With r2SCAN with HSE06 band edges, we obtain for As on Se's site in Zn4SeS3 in P-43m (an ordered alloy, in the growth that favours it most, with chemical potentials relative to the elements of -0.22 eV for As and -1.48 eV for Se) (remark: not checked against measurements) a defect formation energy ΔH_D,q (q = +3, E_F = E_V) of 1.36 eV, a defect formation energy ΔH_D,q (q = +2, E_F = E_V) of 0.99 eV, a defect formation energy ΔH_D,q (q = +1, E_F = E_V) of 0.82 eV, a defect formation energy ΔH_D,q (q = -1, E_F = E_V) of 2.19 eV and a defect formation enthalpy with the Fermi energy at midgap of 0.67 eV. Calculations on the gas-phase dissociation AlEt2 → AlEt + C2H5 with CCSD(T)//ωB97X-D3(BJ) (remark: not checked against measurements) yield a bond dissociation energy at 0 K of 1.63 eV. Calculations on the sublimation Nb2Cl10(s) → Nb2Cl10(g) (molecular crystal, space group P21/c, 2 formula units per primitive cell) with rev-vdW-DF2 (remark: this method missed its lab check on differences between like compounds; probably too high, as the crystal has no thermal expansion or disorder) yield a Δ_subS at 298 K and 1 bar of 202 J/(mol K). Calculations on gaseous AlCl2(NHtBu) (name: (tert-butylamido)dichloroaluminium) with ωB97M-V//ωB97X-D3(BJ) yield a N 2p character of the orbital vacated on vertical ionization of 73 %, a C 2p character of the orbital vacated on vertical ionization of 13 %, an Al 3p character of the orbital vacated on vertical ionization of 5 % and a hole-orbital RMS radius (vertical ionisation) of 1.6 Å. Calculations on intermetallic LuPdIn in P-62m (crystal structure from r2SCAN) with LAK + Boltzmann transport with a constant mean free path (remark: not checked against measurements) yield a Δρ_⊥/ρ_0 (orbital, averaged over three axes, Bλ = 100 T·nm) of 2.3 %, a Δρ_⊥/ρ_0 (orbital, averaged over three axes, Bλ = 1000 T·nm) of 51 %, an orbital Δρ_∥/ρ_0 averaged over three axes at Bℓ = 100 T·nm of 0.89 % and an orbital Δρ_∥/ρ_0 averaged over three axes at Bℓ = 1000 T·nm of 14 %. Calculations on the reaction 3/2 NiAl(s) + Ni(CH2CHCH2)2(g) → 1/2 Ni5Al3(s) + 7/2 C(s) + 5/2 CH4(g) with RPBE//rev-vdW-DF2 (remark: this method missed its lab check, putting depositions too far uphill) yield a ΔE_elec of reaction of -3.55 eV, a Δ_rG at 200 °C, p_i = 1 bar for every gas of -4.29 eV, a Δ_rG at 300 °C, p_i = 1 bar for every gas of -4.43 eV and a Δ_rG at 400 °C, p_i = 1 bar for every gas of -4.57 eV. With HSE06 on r2SCAN geometries, we obtain for an O atom (bonded to 2 In and 2 Zn at 2.00 to 2.15 Å) in amorphous InGaZnO4 of low density (4.75 g/cm³) (defect-free, quenched sample 6) (remark: such values missed their lab check; a learned potential made the glass) a nuclear quadrupole coupling constant C_Q of ¹⁷O of -2.87 MHz. Calculations on the surface reaction Al(N(CH3)2)2Cl(ads) → Al(N(CH3)2)2(ads) + Cl(ads) on RuAl(100) with Al termination with optB88-vdW//rev-vdW-DF2 (remark: this method puts whole depositions too far uphill) yield a ΔE_rxn (species adsorbed separately) of 0.57 eV.